First-principles data

At the PBEsol level, a single Ta adatom on the V(110) surface (remark: the same calculation in r2SCAN+rVV10 missed its lab check on metal adatoms) shows an adsorption energy relative to the free atom (negative = bound) of -7.342 eV. According to LAK on r2SCAN geometries, a Ga atom (bonded to 5 O; 3.25 Å from the defect) at an O vacancy (charge 0; the missing O was bonded to 2 In and 2 Ga; nearest metals Ga at 1.6 Å, In at 1.8 Å, In at 2.5 Å, Ga at 2.8 Å and Zn at 2.9 Å) in amorphous indium gallium zinc oxide with an atomic ratio of In:Ga:Zn = 2:3:1 (remark: such values missed their lab check; a learned potential made the glass) has a ⁷¹Ga QCC (C_Q) of -16.8 MHz. According to LAK on r2SCAN geometries, an O atom (bonded to 1 In and 3 Zn; 3.24 Å from the defect) at an O vacancy holding one H (charge +1; as H on metal; the missing O was bonded to 4 Zn; nearest metals Zn at 1.9 Å, Zn at 1.9 Å, Zn at 2.4 Å, Zn at 3.1 Å and Zn at 3.2 Å) in amorphous indium-zinc oxide (1:2 In:Zn) (remark: such values missed their lab check; a learned potential made the glass) has a C_Q(¹⁷O) of 3.16 MHz. According to RPBE//rev-vdW-DF2, the reaction Hf(NH3)I* → Hf(NH2)I* + H* on Hf/N-terminated HfN(100) (remark: this method puts whole depositions too far uphill) has an energy change of the surface reaction, each species adsorbed on its own of -1.54 eV. According to LAK on r2SCAN geometries, an O atom (bonded to 3 In and 1 Zn; 3.85 Å from the defect) at interstitial H (charge -1; as a hydroxyl; nearest metals Zn at 2.5 Å, In at 2.6 Å, In at 2.8 Å, In at 2.9 Å and In at 3.3 Å) in amorphous indium gallium zinc oxide with an atomic ratio of In:Ga:Zn = 10:1:1 (remark: such values missed their lab check; a learned potential made the glass; it may ionize in a larger cell; metals trap two of the electrons, and in HSE06 such forms are almost never as stable as charge +1) has a C_Q(¹⁷O) of 3.82 MHz. At the RPBE level, Ru substituting for Cu at the Σ5 (310)[001] symmetric tilt grain boundary in fcc Cu (one Ru atom per 0.20 nm² of boundary, pulled along its normal at 0 K with the lateral lattice held, 40-site bicrystal 3.6 Å across at its narrowest with boundaries 12 Å apart, strain counted from the clean bicrystal's length, tension positive) shows an axial stress at an applied strain of 14.25% of 12.9 GPa and an axial stress at an applied strain of 15% of 13.1 GPa. At the PBEsol on HSE06 geometries level, La on Zr's site next to interstitial H in HfZrO4 in Pc (polar orthorhombic phase, Hf and Zr in alternate (001) planes, charge +1, spin 1/2, about C1 symmetry, nucleus: O with 1 O at 2.07 Å, 1 Hf at 2.08 Å, 1 Zr at 2.12 Å and 1 La at 2.31 Å, with the most spin) (remark: a lower, rearranged state exists) shows a ¹⁷O isotropic hyperfine coupling constant of -39.2 MHz, a ¹⁷O dipolar hyperfine coupling T (A∥ = a_iso + 2T) of -69.5 MHz, a CQ(¹⁷O) of -6.68 MHz and a net spin within the atom's Voronoi cell of 0.434 electrons. According to DD-PBE0 on HSE06 geometries, the B_Mg–Al_Mg pair in rock-salt magnesium oxide (charge +1, spin 1/2, about Cs symmetry, nucleus: B with 3 O at 1.53 Å and 3 Mg at 2.53 Å, part of the defect and with the most spin) has a ¹¹B isotropic HFCC of 667 MHz, a ¹¹B anisotropic hyperfine constant b (A∥ = a + 2b) of 39.3 MHz, a nuclear quadrupole coupling constant of ¹¹B of -1.61 MHz and a net spin within the atom's Voronoi cell of 0.675 electrons. At the CCSD(T)//ωB97X-D3(BJ) level, the gas-phase ion-pair formation e⁻ + SbMe2Ph → SbMe2⁺ + Ph⁻ + e⁻ (remark: not checked against measurements) shows a thermochemical threshold at 0 K of 9.38 eV. At the HSE06 on r2SCAN geometries level, an O atom (bonded to 2 In and 2 Ga; 2.88 Å from the defect) at an O vacancy holding one H (charge +1; as H on metal; the missing O was bonded to 2 In and 2 Ga; nearest metals In at 1.9 Å, Ga at 2.0 Å, In at 2.1 Å, Ga at 2.9 Å and Ga at 3.6 Å) in amorphous In-Ga oxide (In:Ga = 2:1) (remark: such values missed their lab check; a learned potential made the glass; includes a lasting rearrangement of the glass; the sign means little, as η is near 1) shows a C_Q(¹⁷O) of 1.57 MHz. At the ωB97M-V//ωB97X-D3(BJ) level, gaseous NiH(iPr-amd) (name: (N,N'-diisopropylacetamidinato)hydridonickel) (remark: the singlet is spin-contaminated, so the true gap may differ much) shows a singlet energy relative to the triplet (without ZPE) of 0.26 eV. According to PBEsol, diffusion of the pair of substitutional Ta and a vacancy on Si sites along the (211) twin boundary in C11b MoSi2 (remark: not checked against measurements; may be too low, as the bulk's cell is small) has a segregation energy referenced to the identical defect in bulk MoSi2 (negative values favor segregation) of -2.91 eV.